Task: estimate the SevenNet-0 (machine-learned potential) result for Sc₈FeRu₃Pd₄ in I4/mmm.
Answer: bulk modulus B 135 GPa

Q: What does r2SCAN+D3(BJ) give for a selenium atom occupying a sulfur lattice site in YAsS in Pnma (on 1 of 16 sublattice sites)?
A: The calculated electronic gap between occupied and empty levels is 0.107 eV.

Q: What does rMS-RPBEl give for a (100) slab of CaMnNiP₂ in I-4m2 (3.8-Å-thick slab)?
A: The net magnetization is 0.6 Bohr magnetons per atom.

Q: What does HISS give for a (100) film of MgLaIrGe2 (about 12 Å thick, with Y for the outermost La)?
A: The workfunction is 3.9 eV.